- Ca5MgGa6 (space group Immm): DFT (r2SCAN) colour parameter L* 84, CIELAB a* (+ red, − green) 5, b* 5, chroma (C*_ab) 7
- Ba3P14 (space group P2_1/c): DFT (r2SCAN) energy offset between the first and second valence bands 0.00 eV